First-principles data

4H-silicon carbide (P6₃mc, No. 186), Be_Si–Ti_Si complex, 4H polytype, charge 0, spin 1, on the hexagonal site of Si and the quasi-cubic site of Si, about Cs symmetry, nucleus: Be with 4 C at 1.79 to 2.05 Å, part of the defect, 2.04 Å from the atom with the most spin; HSE06 hybrid DFT; isotropic hyperfine coupling constant for ⁹Be: 5.24 MHz; axial component b of the beryllium-9 hyperfine tensor (A∥ = A_iso + 2b): 0.75 MHz; ⁹Be quadrupole coupling constant: -1.31 MHz; asymmetry parameter of the electric-field-gradient (EFG) tensor: 0.48; Voronoi atomic spin population ρ: 0.115 electrons; l = 0 projected spin population in the atom's PAW sphere: -0.006 electrons
cubic diamond (carbon), Be_C–O_C complex, charge -1, spin 1/2, about Cs symmetry, nucleus: Be with 1 O at 1.62 Å and 3 C at 1.64 to 1.65 Å, part of the defect, 2.75 Å from the atom with the most spin; PBEsol on HSE06 geometries; isotropic hyperfine coupling constant for ⁹Be: -0.46 MHz; axial component b of the beryllium-9 hyperfine tensor (A∥ = A_iso + 2b): -0.49 MHz; ⁹Be quadrupole coupling constant: 1.71 MHz; Voronoi atomic spin population ρ: 0.004 electrons